First-principles data

Formula  Symmetry  System  Theory  Remark  M_tot per cell [μ_B]  Largest local spin magnetic moment μ_spin [μ_B]
barium scandium tungsten oxide (Ba₃Sc₂WO₉)  P3̄m1, No. 164  neutral O vacancy (next to 1 W), 30-atom host supercell  WC  -  0.064  0.033
MnSe  Pmm2  Ag substituting for Mn (7-fold site), 1 in 12  WC  doubtful: the moment doesn't fit the electron count, so bands are partly filled on this k-mesh  4.457  3.975